Computed values

At the GGA-PBEsol level, AlBNP (space group P3m1) shows a unit-cell parameter a of 3.155 Å, a length of lattice vector c of 5.306 Å, a density of 3.005 g/cm³, an average nearest-neighbour interatomic distance of 1.766 Å, a minimum distance from B to its nearest neighbors of 1.593 Å and a longest B bond length in the first coordination shell of 1.593 Å. According to GGA-PBEsol, PCoO3 (space group P4mm) (external pressure of 5 GPa) has a unit-cell parameter a of 3.512 Å, a length of lattice vector c of 3.893 Å, a density of 4.770 g/cm³ and an average nearest-neighbour interatomic distance of 1.840 Å. When NaI (Fm-3m) is measured, a = 6.46 Å (rock-salt (B1), 298 K) and the density is 3.67 g/cm³ (undoped). At the GGA-PBEsol level, rocksalt NaI shows a unit-cell parameter a of 6.404 Å, a density of 3.792 g/cm³ and an average nearest-neighbour interatomic distance of 3.202 Å. According to GGA-PBEsol, Y2PdInSn4 (space group P4/mmm) (-3% [110] uniaxial strain) has a unit-cell parameter a of 4.561 Å, a length of lattice vector c of 8.723 Å, a density of 8.004 g/cm³, an average nearest-neighbour interatomic distance of 3.088 Å, a minimum distance from Y to its nearest neighbors of 3.065 Å and a longest Y bond length in the first coordination shell of 3.293 Å. According to GGA-PBEsol, MoSiC2 (space group P3m1) has a unit-cell parameter a of 3.099 Å, a length of lattice vector c of 16.47 Å, a density of 5.385 g/cm³, an average nearest-neighbour interatomic distance of 1.917 Å, a minimum distance from Si to its nearest neighbors of 1.880 Å and a longest Si bond length in the first coordination shell of 1.938 Å. At the PBE+U level, V2InSe2O10 (space group P1) shows a unit-cell parameter a of 5.561 Å, a unit cell dimension b of 5.592 Å and a length of lattice vector c of 8.680 Å. Experimentally, Ti3Al (P63/mmc) has a = 5.782, c = 4.629 Å (α2, D0_19) and a density of 4.183 g/cm³ (α2, D0_19). According to r²SCAN, Ti3Al (space group P6_3/mmc) has a unit-cell parameter a of 5.748 Å, a length of lattice vector c of 4.630 Å, a density of 4.276 g/cm³ and an average nearest-neighbour interatomic distance of 2.817 Å. At the GGA-PBEsol level, a sheet of ordered Hf0.5Zr0.5SSe shows a unit-cell parameter a of 3.672 Å, a unit cell dimension b of 6.343 Å, an average nearest-neighbour interatomic distance of 2.571 Å, a geometric thickness (center to center of the outermost atoms) of 3.213 Å, a minimum distance from Zr to its nearest neighbors of 2.535 Å and a longest Zr bond length in the first coordination shell of 2.685 Å. According to GGA-PBE, NbWSe5 (space group Pmn2_1) (external pressure of 2.5 GPa) has a unit-cell parameter a of 4.690 Å, a unit cell dimension b of 5.825 Å, a length of lattice vector c of 15.11 Å, a density of 5.403 g/cm³, an average nearest-neighbour interatomic distance of 2.358 Å and an average Nb-site bond length (5 nearest neighbors) of 2.508 Å. Experiment gives unstrained CuGaSe2 (chalcopyrite, I-42d) a = 5.607, c = 10.99 Å and a density of 5.57 g/cm³ (X-ray density, X-ray diffraction). According to GGA-PBE, chalcopyrite CuGaSe2 (space group I-42d) (-1.5% biaxial strain in the (001) plane) has a unit-cell parameter a of 5.587 Å, a length of lattice vector c of 11.45 Å, a density of 5.411 g/cm³, an average nearest-neighbour interatomic distance of 2.428 Å, a minimum distance from Ga to its nearest neighbors of 2.462 Å and a longest Ga bond length in the first coordination shell of 2.462 Å. As measured, LaCl3 (P63/m) has a = 7.483, c = 4.375 Å and a density of 3.84 g/cm³ (given as specific gravity). According to GGA-PBEsol, hexagonal LaCl3 has a unit-cell parameter a of 7.429 Å, a length of lattice vector c of 4.312 Å, a density of 3.952 g/cm³ and an average nearest-neighbour interatomic distance of 2.916 Å. As measured, SiO2 (P43212) has a = 4.971, c = 6.928 Å (α-cristobalite) and a density of 2.26 g/cm³ (cristobalite, X-ray density, phase in fly ash sintered at 1200 C, X-ray diffraction). According to GGA-PBEsol, α-cristobalite SiO2 (space group P4_32_12) has a unit-cell parameter a of 5.014 Å, a density of 2.276 g/cm³, an average nearest-neighbour interatomic distance of 1.630 Å, a minimum distance from Si to its nearest neighbors of 1.630 Å and a longest Si bond length in the first coordination shell of 1.631 Å.